MoReS4 (P-3m1), at 1 GPa by PBE+D3(BJ) -> lattice constant a 3.126 angstrom, c-axis length 23.64 angstrom, volumetric mass density 6.812 g/cm^3, mean distance to the closest neighbouring atom 2.393 angstrom, shortest Re–X distance (X in the first shell) 2.381 angstrom, longest Re–X distance (X = first-shell neighbor) 2.412 angstrom